ωB97M-V//ωB97X-D3(BJ) gives gaseous LaH(NMe2)2 (name: bis(dimethylamido)hydridolanthanum) a weight of La-centered 6s orbitals in the relaxed anion's excess-electron orbital of 39 %, a weight of La-centered 5d orbitals in the relaxed anion's excess-electron orbital of 25 %, a residual weight of the relaxed anion's extra-electron orbital after projecting out the occupied free-atom shells of 32 % and a √⟨r²⟩ of the excess-electron orbital at the anion's equilibrium structure of 3.2 Å.